DFT (PBEsol) predicts that In_Al in zinc-blende aluminum monophosphide (neutral) has a separation between the indium atom and each of its 4 nearest phosphorus atoms of 2.51 Å and an In–P bond-stretching force constant (4 nearest P neighbours) of 6.4 eV/Å².